Computed values

V$_{5}$Cr$_{4}$Pd in P4/mmm, #123 by r²SCAN => CIELAB lightness L* 79, CIELAB red-green coordinate a* -2, CIE b* -4, CIE 1976 a,b chroma 4
Ca$_{2}$AuBi in P4/mmm, #123 by r²SCAN+rVV10 => CIELAB lightness L* 87, CIELAB red-green coordinate a* -2, CIE b* 20, CIE 1976 a,b chroma 20
Au$_{4}$GaSn in Cmc2$_{1}$, #36 by r²SCAN => CIELAB lightness L* 91, CIELAB red-green coordinate a* -1, CIE b* 3, CIE 1976 a,b chroma 3
SrCa$_{2}$Pt$_{2}$ in P4/mbm, #127 by r²SCAN => CIELAB lightness L* 76, CIELAB red-green coordinate a* -1, CIE b* 4, CIE 1976 a,b chroma 4
Fe$_{5}$Co$_{3}$ in Cmmm, #65 by r²SCAN => CIELAB lightness L* 77, CIELAB red-green coordinate a* 2, CIE b* 0.00, CIE 1976 a,b chroma 2
V$_{4}$AuSiC$_{2}$ in P-6m2, #187 by r²SCAN => CIELAB lightness L* 78, CIELAB red-green coordinate a* 5, CIE b* 4, CIE 1976 a,b chroma 6
MgHfRuIr in F-43m, #216 by r²SCAN => CIELAB lightness L* 74, CIELAB red-green coordinate a* 8, CIE b* 12, CIE 1976 a,b chroma 15
YMg$_{2}$Zn$_{4}$ in Immm, #71 by r²SCAN => CIELAB lightness L* 85, CIELAB red-green coordinate a* 2, CIE b* 3, CIE 1976 a,b chroma 3
Hf2AuZn in P4/mmm by r²SCAN => CIELAB lightness L* 74, CIELAB red-green coordinate a* 2, CIE b* 6, CIE 1976 a,b chroma 6
ZrCuZn$_{2}$ in Cmcm, #63 by r²SCAN => CIELAB lightness L* 80, CIELAB red-green coordinate a* -2, CIE b* 1, CIE 1976 a,b chroma 2
Ca$_{3}$Cu$_{6}$Sn$_{5}$ in Immm, #71 by r²SCAN => CIELAB lightness L* 79, CIELAB red-green coordinate a* -1, CIE b* 2, CIE 1976 a,b chroma 2
Cu$_{2}$Ag$_{7}$ in I4/mmm, #139 by r²SCAN => CIELAB lightness L* 94, CIELAB red-green coordinate a* 1, CIE b* 13, CIE 1976 a,b chroma 13
LaRhPdIn2 in P4/nmm by r²SCAN => CIELAB lightness L* 79, CIELAB red-green coordinate a* -2, CIE b* 7, CIE 1976 a,b chroma 7
Zr2IrGa2 in P4/mnc by r²SCAN => CIELAB lightness L* 76, CIELAB red-green coordinate a* 1, CIE b* 1, CIE 1976 a,b chroma 1
CaAu$_{9}$Al$_{2}$ in I4$_{1}$/amd, #141 by r²SCAN => CIELAB lightness L* 90, CIELAB red-green coordinate a* -2, CIE b* 15, CIE 1976 a,b chroma 15
TiTa3Nb4 in P4/mmm by r²SCAN => CIELAB lightness L* 74, CIELAB red-green coordinate a* 5, CIE b* -2, CIE 1976 a,b chroma 5
MoNi in Cmcm, #63 by r²SCAN => CIELAB lightness L* 84, CIELAB red-green coordinate a* 1, CIE b* -1, CIE 1976 a,b chroma 1
La$_{2}$C$_{2}$Te in C2/c, #15 by r²SCAN => CIELAB lightness L* 61, CIELAB red-green coordinate a* 9, CIE b* 17, CIE 1976 a,b chroma 19
FeNi$_{4}$Rh in P6/mmm, #191 by r²SCAN => CIELAB lightness L* 85, CIELAB red-green coordinate a* 0.00, CIE b* -1, CIE 1976 a,b chroma 1
MgV3Ru4 in P4/mmm by r²SCAN => CIELAB lightness L* 85, CIELAB red-green coordinate a* -2, CIE b* 1, CIE 1976 a,b chroma 2
TiPdP in P-62m, #189 by r²SCAN => CIELAB lightness L* 77, CIELAB red-green coordinate a* 0.00, CIE b* 5, CIE 1976 a,b chroma 5
Zr3Ru3SiP2 in P-62m by r²SCAN => CIELAB lightness L* 78, CIELAB red-green coordinate a* 0.00, CIE b* 3, CIE 1976 a,b chroma 3
Ba$_{2}$Pt$_{3}$AgSi$_{4}$ in P-4m2, #115 by r²SCAN => CIELAB lightness L* 80, CIELAB red-green coordinate a* 0.00, CIE b* 13, CIE 1976 a,b chroma 13
InSn$_{3}$ in P-6m2, #187 by r²SCAN => CIELAB lightness L* 95, CIELAB red-green coordinate a* 1, CIE b* 0.00, CIE 1976 a,b chroma 1
Zr$_{4}$Pt in I4/mmm, #139 by r²SCAN => CIELAB lightness L* 81, CIELAB red-green coordinate a* 3, CIE b* 2, CIE 1976 a,b chroma 4
ScZrMnNi$_{3}$ in R3m, #160 by r²SCAN => CIELAB lightness L* 80, CIELAB red-green coordinate a* -1, CIE b* 3, CIE 1976 a,b chroma 3
SrAu$_{2}$Al$_{2}$ in P4/nmm, #129 by r²SCAN => CIELAB lightness L* 86, CIELAB red-green coordinate a* -1, CIE b* 1, CIE 1976 a,b chroma 2
Ta$_{3}$NbGa$_{2}$C$_{2}$ in P3m1, #156 by r²SCAN => CIELAB lightness L* 74, CIELAB red-green coordinate a* 2, CIE b* -2, CIE 1976 a,b chroma 3
TiNiAu in I4mm by r²SCAN => CIELAB lightness L* 78, CIELAB red-green coordinate a* -1, CIE b* -7, CIE 1976 a,b chroma 7
Ca$_{3}$Zn$_{4}$Ge$_{2}$ in C2/m, #12 by r²SCAN => CIELAB lightness L* 81, CIELAB red-green coordinate a* -1, CIE b* 6, CIE 1976 a,b chroma 6
SrIr$_{2}$Zn in R-3m, #166 by r²SCAN => CIELAB lightness L* 71, CIELAB red-green coordinate a* 6, CIE b* 1, CIE 1976 a,b chroma 6
ScHf$_{4}$Zn$_{5}$ in P4/mmm, #123 by r²SCAN => CIELAB lightness L* 80, CIELAB red-green coordinate a* -1, CIE b* 2, CIE 1976 a,b chroma 2